Calculated properties

Q: What does HSE06 hybrid DFT give for SrAg2SnS4 (space group I222) (-0.8% uniaxial strain parallel to [010])?
A: The longest distance from Sr to its first shell of neighbours is 3.329 Å.

Task: estimate the mBEEF result for HfV3C3Si (space group R3m) (on the lattice of HfTa3C3Si).
Answer: density of states within about 0.2 eV of the Fermi level 0.773 states/eV per atom

Q: What does PET-OMat-S (machine-learned potential) give for HfFe5 (space group F-43m)?
A: The bulk modulus is 160 GPa.

Task: estimate the r2SCAN meta-GGA result for CaGdIrPt (space group Amm2).
Answer: volume 22.2 Å³/atom